Simulation summary

Crystal	Functional	Remark	Thermodynamic threshold energy at 0 K [eV]
reaction GeH2(NH2)(g) + e⁻ → GeH(NH2)⁻(g) + H(g)	r2SCAN-D4//ωB97X-D3(BJ)	not checked against measurements	1.54
gas-phase dissociative ionization e⁻ + GeH2Et → GeH2⁺ (as loosely held pieces) + C2H5 + 2 e⁻	B2GP-PLYP-D3(BJ)//ωB97X-D3(BJ)	not checked against measurements	10.77